Calculated properties

At the ωB97X-D3(BJ) level, the homogeneous gas reaction Ta(CH3O)5 + NH2 → Ta(CH3O)4(HCHO) + NH3 (abstraction route) shows a Hirshfeld charge on the Ta in the first product of 0.88 e, a N-H distance (new bond in the second product) of 1.01 Å, a N-H Mayer bond order (new bond in the second product) of 1.00 and a Hirshfeld charge on the N in the second product of -0.33 e. According to rev-vdW-DF2, the decomposition of surface-bound HCHO to surface-bound HCO and H on Ir(111) with 7.8 coadsorbed CO per nm² (in-plane cell area 1.03 nm²) (remark: this method missed its lab check on clean surfaces' barriers; the layer rearranges into a higher form than its reference, and a lower one may exist; the saddle is mainly another motion than the bond's breaking) has an activation barrier from the adsorbed reactant of 0.17 eV and a reverse activation barrier from the separately adsorbed products of 0.73 eV. According to DD-PBE0 on HSE06 geometries, S on C's site next to interstitial N in 4H-SiC [P63mc] (4H polytype, charge 0, spin 1/2, on the hexagonal site of C, about C1 symmetry, nucleus: S with 1 N at 1.59 Å and 3 Si at 2.07 to 2.37 Å, part of the defect, 2.14 Å from the atom with the most spin) (remark: this charge is never the stable one; the isotropic part lacks core polarization) has an isotropic ³³S hyperfine coupling a of 34.3 MHz and an axial ³³S hyperfine coupling b (A∥ = a + 2b) of 2.11 MHz. At the r²SCAN level, Ta on W's site next to interstitial H in 2H-WS2 [P63/mmc] (2H polytype, at the measured lattice, charge 0, C2v symmetry, atom: the defect's H, with 2 W and 1 Ta as neighbours) shows a single-atom (Einstein) wavenumber (stiffest axis, with all other atoms held) of 1625 cm-1, a single-atom (Einstein) wavenumber (middle axis, with all other atoms held) of 1596 cm-1 and a single-atom (Einstein) wavenumber (softest axis, with all other atoms held) of 763 cm-1. At the HSE06 level, V_Ga close to the coherent In0.5Ga0.5As/InP(001) heterointerface, In0.5Ga0.5As strained to InP (5.2 Å inside the In0.5Ga0.5As layer from interface no. 1, 4-fold As coordination) (remark: one site in one model; a metastable level; a broken-symmetry spin state; this method missed its lab check) shows a transition level above valence band of In0.5Ga0.5As (-1/-2) of 0.23 eV, a transition level below conduction band of In0.5Ga0.5As (-1/-2) of 0.29 eV, a transition level above valence band of InP (-1/-2) of 0.69 eV and a transition level below conduction band of InP (-1/-2) of 0.63 eV. According to RPBE//rev-vdW-DF2, the reaction CH3CH2OH* → CH2CH2OH* + H* on Ru(0001) precovered with 1.3 cod per nm² (1.59 nm² cell, cod: 1,5-cyclooctadiene) has a reverse activation barrier from the separately adsorbed products of 0.72 eV. According to LDA, antipolar Pbca-Hf0.5Zr0.5O2 with 6.25% of the host cations replaced by calcium and 3.12% of the oxygen sites left vacant to compensate (in-plane cell vectors of the polar phase's (111) plane scaled by 0% biaxial strain, own orientation of lowest energy, one special quasi-random Hf15Zr15Ca2O62 cell) (remark: not checked against measurements) has a shortest edge of the pseudocubic cell of 4.977 Å, a middle edge of the pseudocubic cell of 5.057 Å and a longest edge of the pseudocubic cell of 5.208 Å. At the r2SCAN on HSE06 geometries level, a vacancy of Si in ZrSiO4 [I41/amd] (charge 0, spin 1, about C1 symmetry) (remark: such values missed their lab check; a lower, rearranged state exists; the state is in doubt; not corrected for spin contamination) shows a zero-field splitting D (spin-spin part only) of 53097 MHz and a size of the zero-field splitting E (spin-spin part only) of 253 MHz. At the r²SCAN level, a Zn substitutional on Sn (Zn_Sn) in rutile O2Sn (spin-polarized, total moment 3 μB at charge state +1 and 2 μB at charge state 0) (remark: the same atoms are lower as another defect; one charge would lose its carrier to a band; such values missed their lab check) shows a relaxation energy (charge +1, from the geometry of charge 0) of 0.34 eV, a Huang Rhys factor (charge +1, from the geometry of charge 0) of 5.8, an effective phonon energy (charge +1, along the +1/0 configuration coordinate) of 27 meV, a relaxation energy (charge 0, from the geometry of charge +1) of 0.33 eV, a Huang Rhys factor (charge 0, from the geometry of charge +1) of 5.5 and an effective phonon energy (charge 0, along the +1/0 configuration coordinate) of 27 meV. According to ωB97M-V//ωB97X-D3(BJ), the gas-phase dissociative ionization e⁻ + Pt(CO)2(py) → Pt(CO)(py)⁺ + CO + 2 e⁻ (py: pyridine) (remark: not checked against measurements; far from the other functionals) has a thermochemical threshold energy at 0 K of 7.80 eV. According to RPBE on rescaled r2SCAN geometries, an added carbon atom in amorphous Ta4N5 (in one cell, at the highest saddle of the easiest endless path, with nearby atoms N 1.45, Ta 2.09, Ta 2.22, Ta 2.25, Ta 2.33 Å away, without zero-point energy) (remark: not checked against measurements; a most stable site has a host atom moved to another place, and a lower one may have been missed; for H in metallic glasses such barriers are mostly above the measured ones; a learned potential made the glass) has an activation energy of diffusion of 4.35 eV. According to r2SCAN ΔSCF on HSE06 geometries, an O atom (bonded to 2 Si at 1.65 Å with an angle of 134°; 1.5 Å from the defect's centre; 0.9 Å into the amorphous SiO2 from the interface at the Si face (0001) of 4H-SiC) at an O vacancy with added H (charge 0; spin moment 1 μB; 1.6 Å into the amorphous SiO2 from the interface at the Si face (0001) of 4H-SiC) in a stack of 4H-SiC with a nitrided SiO2 dielectric on its polar faces (remark: atoms' shifts narrowly missed their lab check; one small model of the interface; the mean of any spin-split line; a lower structure may be missing) has a core-level O 1s binding-energy shift (relative to the same atom without the defect) of -0.08 eV. At the r2SCAN+rVV10 level, the reaction O-H* + MnCp2 → O-Mn(C5H5)* + CpH (first ligand exchange) on hydroxylated alpha-Al2O3 (0001) surface with 15.3 bridging OH groups per square nanometre (A = 1.37 nm² per surface cell) shows a length of the new Mn-O bond in the product of 2.04 Å. According to binary-encounter-Bethe (BEB) theory on G0W0 levels//ωB97X-D3(BJ), gaseous SbOBr (name: bromooxoantimony) (remark: not checked against measurements) has an electron energy at the peak of the ionization cross section of 66 eV. According to PBEsol on r2SCAN+rVV10 geometries, a freestanding (010)-oriented HfO2 thin film 6 cation layers thick, cut from the ferroelectric orthorhombic Pca2_1 phase (Ps ∥ c, 2×1 supercell, clean faces, 1 Ti-for-Hf substitution(s) per 53 Å², located in the middle layers) (remark: not checked against measurements) has a solution energy (taking up rutile TiO2 and giving off monoclinic HfO2) of 0.087 eV per Ti. At the RPBE ΔSCF on r2SCAN+rVV10 geometries level, a Co atom (bonded to H and 4 C, and to 3 Mo of the surface) of intact adsorbed dicobalt hexacarbonyl tert-butylacetylene on adsorbate-free Mo (110) facet (adsorbate coverage of 0.65 per nm²) (remark: not checked against measurements; partly dissociated, with a bond stretched by over 18%; less sure for a transition metal in a compound) shows a core-level Co 2p3/2 binding-energy shift (relative to Co bonded to 5 C and Co in gaseous CCTBA, after adding the adsorbate-free surface's work function) of -2.96 eV.